## amorphous Al2O3 (bare surface), one impact of a neutral 25 eV Ar atom, normal incidence, impact parameters 0.79 Å to O (0.6 Å deep) and 0.88 Å to Al (1.2 Å deep), slab at 0 K, depth measured from the topmost host atom, positive inward
r²SCAN molecular dynamics results
remark: one trajectory, not a mean; a learned potential made the glass
potential energy change at 209 fs: 9.55 eV

## H interstitial in amorphous InGaZnO4 (cooling rate 270 K/ps), 168-atom supercell, sample 7
r²SCAN + transition-state theory results
remark: a learned potential made the glass; not checked against measurements
proton/deuteron diffusivity ratio (100 °C): 3.3
proton/deuteron diffusivity ratio (200 °C): 2.3
proton/deuteron diffusivity ratio (300 °C): 1.8

## zinc-blende Ge0.5Si0.5 (#216), substitutional Cr impurity at the Ge site, ordered configuration, -1 charge state, 3 unpaired spins, carrier scattering excluded, defect density 1e20 cm⁻³
PBEsol (partly with r²SCAN force constants) + T-matrix and Boltzmann transport results
remark: the same calculation in r2SCAN missed its lab check on dopants that give free carriers; leaves out scattering by the defect's spin or reorientation; rough, as its electronic state depends on the k-points; the real, disordered material conducts heat much less well
lattice thermal conductivity at room temperature with a boundary scattering length of 20 nm: 6.89 W/mK
lattice thermal conductivity at room temperature with a boundary scattering length of 100 nm: 12.9 W/mK
lattice thermal conductivity at room temperature with a boundary scattering length of 1000 nm: 18.3 W/mK

## amorphous In-Zn oxide (In:Zn = 5:1), In atom (bonded to 5 O and 1 H; to 6 O without the defect; 2.05 Å from the defect) at an O vacancy holding one H (charge +1; as H on metal; the missing O was bonded to 3 In; nearest metals In at 2.0 Å, In at 2.0 Å, In at 2.2 Å, Zn at 3.3 Å and In at 3.6 Å)
LAK on r²SCAN geometries results
remark: such values missed their lab check, which had only other elements; a learned potential made the glass
¹¹⁵In quadrupolar coupling constant C_Q: -139 MHz

## otherwise Cl-terminated Ge(001)-(2×1), reaction C2H2(g) → C2H2* (addition to dangling bonds; one C atom bonds to each site) at the two atoms of one dimer (bare Ge and bare Ge), surface supercell of 2.56 nm²
r²SCAN+rVV10 results
product C–Ge distance for the shorter of the two bonds formed in the reaction: 1.97 angstrom
C–Ge bond distance in the final state (FS) for the longer of the two new bonds: 1.97 angstrom

## wurtzite aluminum nitride, complex of a substitutional Ca impurity at the Al site and a substitutional Ca impurity at the Al site, charge 0, spin 1, about C1 symmetry, nucleus: Ca with 4 N at 2.18 to 2.25 Å, part of the defect, 2.21 Å from the atom with the most spin
r²SCAN on HSE06 geometries results
remark: the isotropic part lacks core polarization
isotropic ⁴³Ca hyperfine coupling a: -5.41 MHz
anisotropic ⁴³Ca hyperfine constant b (A∥ = a + 2b): -4.18 MHz

## amorphous In-Ga-Zn oxide (In:Ga:Zn = 1:2:1), In atom (neighbours O at 2.10, 2.12, 2.14, 2.22, 2.24 and 2.32 Å; nearest metal In at 3.07 Å; 2.73 Å from the defect) at interstitial H (charge +1; as a hydroxyl; nearest metals Zn at 2.4 Å, Ga at 2.4 Å, In at 2.6 Å, In at 2.6 Å and In at 2.7 Å)
LAK on r²SCAN geometries results
remark: such values missed their lab check, which had only other elements; a learned potential made the glass; the sign means little, as η is near 1
¹¹⁵In quadrupolar coupling constant C_Q: 196 MHz
asymmetry parameter η of the electric field gradient tensor: 0.97

## α-cristobalite SiO2(101) with 4.9 single silanols per nm², band of the Mo-C stretch of C bonded to Mo and O (one mode per cell) at the reacting site after the step Mo(CO)6 → Mo(CO)5* + CO, 1.6 nm² cell
rev-vdW-DF2 results
remark: not checked against measurements; the product may have lower forms
per-cell infrared absorption intensity for light polarized normal to the surface: 0.1 km/mol

## monoclinic ZrO2 (P21/c), Ni on Zr's site, charge +1, spin 1/2, about C1 symmetry, nucleus: Zr with 7 O at 2.04 to 2.42 Å, 2.42 Å from the atom with the most spin
DD-PBE0 on HSE06 geometries results
remark: hardly checked against measurements for such a metal; a lower, rearranged state exists; the isotropic part is numerically unsure by about 3 MHz; the isotropic part lacks core polarization
isotropic ⁹¹Zr HFCC: 6.08 MHz

## the reaction Al(Me-amd)(CH3)2* → Al(Me-amd)(CH3)* + CH3* on Al-terminated Ni2Al3(10-11), Me-amd: N,N'-dimethylacetamidinate
harmonic transition-state theory on rev-vdW-DF2 results
remark: this method missed its lab check on barriers
log10 of the forward rate coefficient in s⁻¹ at 200 °C: 7.9
log10 of the forward rate coefficient in s⁻¹ at 300 °C: 8.8
log10 of the forward rate coefficient in s⁻¹ at 400 °C: 9.4
log₁₀(k_−1/s⁻¹), reverse step, per site with θ = 1 for each reacting adsorbate, T = 300 °C: 1.9
log10 of the fraction of gas-phase collisions with the surface that lead to reaction at 300 °C: 0.0

## non-crystalline Ga-Zn oxide of metal composition Ga:Zn = 2:1, O atom (bonded to 3 Ga at 1.84 to 1.93 Å) (the lower in coupling of 2 such), quenched, defect-free, sample ID 5
HSE06 on r²SCAN geometries results
remark: such values missed their lab check; a learned potential made the glass
¹⁷O QCC (C_Q): 5.49 MHz

## m-ZrO2(-111) fluorinated to 18.0 F per nm², reaction Zr* + 4 F* + 4 CH3OH(g) → Zr vacancy + Zr(OCH3)4(g) + 4 HF(g) at a top Zr atom (originally bonded to 6 F; already out on the surface, 6.4 Å from its lattice site), for a reconstructed variant of the surface, lateral cell area 1.33 nm²
ωB97M-V//r²SCAN+rVV10 results
remark: r2SCAN+rVV10 missed its lab check on which materials etch; the surface has many rebuilt forms, and lower ones may exist; the surface is metastable, as it has a lower form
energy of the overall reaction per atom removed: 4.38 eV

## wurtzite AlN with Mg on 16.7% of the cation sites and Zr on 16.7% of the cation sites, (0001) film at -2% biaxial strain, one quasi-random Al32Mg8Zr8N48 cell, uniform polarization reversal through the layered hexagonal structure
HSE06 on r²SCAN+rVV10 geometries results
remark: not checked against measurements
ΔEsw (switching barrier): 387.7 meV per formula unit

## HI on I-precovered (5.1 I/nm²) Ru/Si-terminated CsCl-type RuSi(110), A = 0.97 nm²
rev-vdW-DF2 results
remark: this method missed its lab check on clean surfaces
adsorption energy E_ads (negative = bound): -0.48 eV
ΔΔE_ads vs. clean surface (positive = weaker binding): 0.09 eV

## copper (Cu) (#225), interstitial O paired with Ge substituting for Cu, pair at 1.87 Å in a cell of 108 lattice sites, no bridging host atoms, 5 Cu in the first shell of O
r²SCAN results
change in relaxation volume upon pair formation: 0.6 Å³
maximum host-atom displacement: 0.19 angstrom
q_Bader(Ge): 0.46 e
shortest germanium-copper distance: 2.36 angstrom
offset Δr(Ge) from the lattice site: 0.43 angstrom
q_Bader(O): -1.20 e

## reaction TaO(OH)2-OTaO(OH)2 + HO2⁻ (aq, Ta-O cleavage, anion O-O bond kept, Ta2O5 cluster model), 3 additional explicit water molecules, 1 M etchant, pathway in which the metal first binds the incoming group
LC-ωPBE-D3(BJ)/SMD//B3LYP-D4 results
remark: this method missed its lab check; includes the metal's uptake of water; the metal may hold too few waters; forms with a further bridge, which can be much lower, were left out
G_rel of the reactant complex (RC) at 25 °C, with the infinitely separated reactants set to zero: -124.4 kJ/mol
Gibbs free energy of the first transition state (Ta-O bond formation) relative to the separated reactants at 25 °C: -118.0 kJ/mol
relative free energy ΔG of IM1 at 25 °C (bond still intact, new ligand other than water at the metal centre, separated reactants taken as zero): -132.6 kJ/mol
Gibbs free energy of the second transition state (H transfer) relative to the separated reactants at 25 °C: -126.7 kJ/mol
relative free energy of the bond-intact second intermediate bearing a new non-aqua ligand on the metal (25 °C, sum of isolated reactants set to zero): -156.1 kJ/mol
free energy of intermediate 3 with respect to the isolated reactants at 25 °C (bond not yet cleaved, metal bearing a new group other than water): -173.1 kJ/mol

## PtAl2 (Fm-3m), Re migration by the vacancy mechanism, on Al's site, paired with a vacancy of Al
optB86b-vdW on r²SCAN geometries results
remark: the same calculation in r2SCAN missed its lab check; a structure wasn't relaxed in its final electronic state
Ea for diffusion at constant cv: 1.63 eV

## non-crystalline In-Ga oxide of metal composition In:Ga = 1:2, O atom (bonded to 1 In and 2 Ga at 1.88 to 2.21 Å), quenched, defect-free, sample ID 6
HSE06 on r²SCAN geometries results
remark: such values missed their lab check; a learned potential made the glass
¹⁷O QCC (C_Q): 6.50 MHz

## non-crystalline In–Ga–Zn oxide with [In]:[Ga]:[Zn] = 2:3:1, O atom (bonded to 1 In and 2 Ga at 1.86 to 2.10 Å), quenched, defect-free, sample ID 4
HSE06 on r²SCAN geometries results
remark: such values missed their lab check; a learned potential made the glass
¹⁷O QCC (C_Q): 5.58 MHz

## Ga at the Σ5 (001) twist grain boundary in bcc Mo, solute on the Mo site 0.4 Å away from the interface plane, boundary area of 0.99 nm² per solute atom
r²SCAN results
remark: this method missed its lab check
segregation energy relative to a substitutional site in bulk Mo (negative = favorable segregation): -0.61 eV

## gas-phase abstraction Ru(MeCp)2 + O → Ru(cyclo[C(CH2)CHCHCHCH])(MeCp) + OH
r²SCAN-D4//ωB97X-D3(BJ) results
remark: the same calculation in ωB97M-V missed its lab check on transition metals' reaction enthalpies
298 K reaction enthalpy: -70.3 kJ/mol

## hydroxylated monoclinic HfO2(-111), with 2.3 terminal OH, 2.3 bridging OH and 2.3 H2O per nm², reaction O-H* + Ti(OiPr)4 → O-Ti(OiPr)3* + iPrOH (first ligand exchange), 1.31 nm² cell
HSE06-D3(BJ)//r²SCAN+rVV10 results
remark: r2SCAN+rVV10 missed its lab check on barriers; a higher saddle may lie on the way; includes a rearrangement after desorption
overall energy barrier including desorption (largest rise from any state to a later one): 0.72 eV

## NH2/NH-terminated β-Si3N4(0001) with 6.0 NH2 nm⁻² and 6.0 NH nm⁻², Cl atom (in Cl5H5HfN3Si2; bonded to Si; Cl-Si 2.35 Å) of the adsorbed product of the step Hf-N-H* + Si2Cl6 → Hf-N-Si(SiCl3)Cl2* + HCl (earlier: HfCl4 binds at N-H and loses Cl as HCl, then NH3 replaces the grafted group's Cl with NH2, releasing HCl (three times); SiCl3 = trichlorosilyl), surface coverage 0.67 nm⁻²
r²SCAN ΔSCF on r²SCAN+rVV10 geometries results
remark: its lab check passed, but had no case like this; the product may have lower forms
Cl 2p3/2 core-level binding energy (CLBE, from the surface's pre-adsorption vacuum level, aligned to one measured peak): 201.25 eV

## wurtzite GaN (P63mc), Fe on Ga's site next to a vacancy of N, net spin 5 μB at charge +1 and 4 μB at charge 0
r²SCAN results
remark: such energies were too low in their lab check
vertical emission energy for radiative electron capture at charge state +1: 0.68 eV
vertical optical ionization energy, electron to the conduction band, initial charge state 0: 1.73 eV
vertical PL energy, valence band hole captured by the defect at q = 0: 0.63 eV
vertical photoionisation energy for hole release from charge state +1: 1.68 eV